## tetragonal Zr₂Nb₂Pd(101) (I4/mmm), 6.5 Å thick
DFT-r2SCAN results
mean distance to the closest neighbouring atom: 2.736 Å
film thickness (nucleus to nucleus): 5.445 Å
min. internuclear distance: 2.691 Å